Simulation summary

zinc-blende GeSi (F-43m, no. 216), Si-site Y, an ordered alloy, charge 0, spin 1/2, about Cs symmetry, nucleus: Si with 4 Ge at 2.39 to 2.42 Å and 1 Y at 3.33 Å, 2.39 Å from the atom with the most spin by HSE06 (remark: sensitive to the k-mesh; the isotropic part lacks core polarization) => eigenvalue of A(²⁹Si) closest to zero -8.64 MHz, median-magnitude eigenvalue of A(²⁹Si) -10.7 MHz, ²⁹Si principal hyperfine coupling constant of largest magnitude -15.9 MHz
diamond cubic Si (Fd-3m), Bi on Si's site next to interstitial Si, charge 0, spin 1/2, about Cs symmetry, nucleus: Si with 4 Si at 2.33 to 2.41 Å, 3.22 Å from the atom with the most spin, mean of 2 alike by HSE06 (remark: the isotropic part lacks core polarization) => eigenvalue of A(²⁹Si) closest to zero -19.4 MHz, median-magnitude eigenvalue of A(²⁹Si) -20.8 MHz, ²⁹Si principal hyperfine coupling constant of largest magnitude -22.7 MHz